First-principles data

Task: estimate the ωB97X-D3(BJ) result for gaseous TeS (name: tellurium monosulfide).
Answer: Te-S distance 2.198 Å